{"formula": "Mo(110) with adsorbed TiI4 and no other surface species or termination layer", "case": "molecular adsorption, coverage 0.89 nm⁻²", "xc": "vdW-DF2", "remark": "partly dissociated, with a bond stretched by over 18%; at best metastable, as a reacted form is lower in r2SCAN+rVV10", "length of the shortest adsorbate-to-surface Ti-Mo bond [Å]": 2.59}